| formula | system | theory | remark | result |
|---|---|---|---|---|
| O-vacancy complex with 2 N in place of 2 neighboring O, near the interface between amorphous HfO2 and the amorphous InGaZn4O7 beneath it | distance from interface 1 into the amorphous HfO2: 0.2 Å | TASK | one site in one model; a metastable level in HSE06; the glass itself may hold the carrier; involves a charge at which two N have bonded as N2 or its anion; the defect moves or rebonds away from this site; its depth differs with its charge; the same calculation in HSE06 missed its lab check | (+5/+4) charge transition level above the VBM of amorphous InGaZn4O7 2.04 eV |
| O_i near the a-Al2O3/a-InGaZn4O7 interface | 5.1 Å deep in the amorphous Al2O3 measured from interface #1, number of Al bonds 3 for charge 0 e and 3 for charge -2 e | TASK | one site in one model; the defect moves or rebonds away from this site; the same calculation in HSE06 missed its lab check | (0/-1) charge transition level above the VBM of amorphous InGaZn4O7 0.61 eV |